Within rVV10, a sheet of HfPt2S6 (R-3) (2 layers) is found to have a conduction-band effective mass of 0.99 m0.
A neutral Se-on-Ga antisite defect (Se(Ga)) (site 3 of 3) in In5Ga3TeSe7 (Pm) (32-atom supercell, referenced to the pure elements) was studied in rVV10, where its formation energy E_f equals 1.96 eV.
Neutral H in an interstitial position (H(i)) in RbVOBr4 (C2) (28 atoms per supercell) was studied in HISS (remark: doubtful: differences from other cells or methods may come from unequal k-meshes, smearings or other settings), where its largest on-site spin moment equals 0.867 Bohr magnetons.
Within r²SCAN, a neutral S-on-P antisite defect (S(P)) in CuPS (Pnma) (24 atoms per supercell) is found to have an average outward movement of the atoms coordinating the defect site of 0.072 angstrom and a maximum atomic displacement in the host lattice of 0.203 angstrom.
Ba2Al(10-10) surface (P-62m) (7.6 Å slab) was studied in GGA-PBEsol, where its calculated bandgap equals 0.00 eV.
Cs2AgIrCl6 (Fm-3m) was studied in r2SCAN+SOC (remark: doubtful: it includes the strain energy of another functional's geometry), where its E_form equals -1.38 eV/atom.
Within LDA, Y5SiSe5(010) surface (C2/m) (8.5 Å slab) is found to have an electronic DOS in a window of about ±0.2 eV centered on the Fermi energy of 0.336 states/eV per atom.
Ti4CrAlC2 (P-6m2) was studied in GGA-PBEsol, where its incompressibility equals 146 GPa.
Within r2SCAN+D3(BJ)-ATM, a neutral H vacancy (site 1 of 2) in AgH2SO5 (P-1) (36-atom cell, from the pure elements) is found to have a formation energy E_f of 2.04 eV.
Within HSE, a Mg atom occupying a Ca lattice site (Mg(Ca)) in CaNiCu4 (P-6m2) (dopant: Mg, 16.7%) (remark: doubtful: the k-mesh, or the interpolation on it, may be too coarse) is found to have an electronic DOS in a window of about ±0.4 eV centered on the Fermi energy of 0.254 states/eV per atom.
Within GGA-PBEsol, Hf5Zn (Cmmm) is found to have an E_form of -0.03 eV/atom.
Mo3S5Te (Cm) was studied in rVV10, where its calculated min. direct gap equals 1.293 eV.
The (100) surface of YBO2Se (Cmc21) (11.2 Å film) was studied in vdW-DF, where its ionization potential equals 5.22 eV.
Within PBEsol+DMFT, Ta2W3CrN6 (C2/m) is found to have a long-time d-shell moment in the paramagnet (maximum over sites) of 0.521 Bohr magnetons, a largest instantaneous d-shell moment m_inst of 1.833 Bohr magnetons and a QP mass enhancement of 1.230.
CaPd4Bi2 (P42/mnm) was studied in MACE-MPA-0 (machine-learned potential), where its V/N equals 21.2 A^3/atom.
Within LDA, an isolated sheet of LiZnCl3 (Cmc21) (1-layer) is found to have a conduction band minimum below the vacuum level of 3.50 eV.